DFT results

crystal & symmetry & system & theory & remark & result \\
\hline
monoclinic Ti2Si2O7 & C2/m & - & r2SCAN+rVV10 & without LO-TO splitting & highest zone-center phonon frequency 1188 cm⁻¹ \\
cubic Li2AgIn & F-43m & - & r2SCAN & - & formation energy -0.32 eV per atom \\
monoclinic VSbO5 (2 2 -1) surface & C2/c & - & r2SCAN+rVV10 & - & surface energy 1.02 J/m² \\
triclinic Al2Te2O5(TeO3)2 & P1 & - & HSE06 & - & electronic permittivity 2.83; lowest optical vibration at Γ 31 cm⁻¹; highest vibration at Γ, with the longitudinal shift 947 cm⁻¹ \\
monoclinic V2Cu & P2_1/m & - & OFR2 & - & density 7.35 g/cm³; states at Fermi level 1.16 per eV per atom \\
laurionite (Pb(OH)Cl) & - & - & G₀W₀@r2SCAN & - & electrons' onset of fast impact ionisation by G0W0 8.16 eV; computed band gap by G0W0, as the ionisation rates use it 5.29 eV; lifetime of electrons 15 eV above the conduction bottom by G0W0 0.92 fs \\
orthorhombic PrScS3 & Pnma & - & HSE06 & 4f levels left out & computed band gap 2.85 eV \\
orthorhombic Ti5Ni3 & Cmcm & - & r2SCAN & - & density 5.94 g/cm³; energy above competing phases 55 meV/atom; cohesive energy 4.93 eV/atom; states at Fermi level 0.78 per eV per atom \\
CdTi2O5 & Cmcm & - & HSE06, on the structure from r2SCAN+rVV10, of the electrons alone, at long wavelengths & - & birefringence in HSE06 0.068; refractive index in HSE06 2.154 \\
tetragonal HgIn4P4S & I-4 & temperature: 900, bands: hse06, carriers: holes, doping: 19 & perturbation theory (r2SCAN) & - & electronic permittivity, as AMSET was given it 10.2 \\
monoclinic Cu5SnO4(BO3)2 & P2_1/c & - & r2SCAN+U & - & volume 10.3 Å³ per atom \\
Ti5H & Cmmm & - & r2SCAN, with independent particles & - & film's extinction coefficient k at 193 nm 1.47; film's refractive index n at 193 nm 1.13 \\
orthorhombic Fe2Sc2Te5 & Cmc2_1 & - & r2SCAN & - & bulk modulus 57 GPa \\
double perovskite Ba2InTaO6 & - & - & r2SCAN & - & formation energy -2.98 eV per atom \\
hexagonal SrGa2O4 (0001) surface & P6_3 & - & r2SCAN & may be polar & surface energy 1.17 J/m² \\
orthorhombic GdGaO3 & Pnma & - & r2SCAN & - & volume 11.2 Å³ per atom \\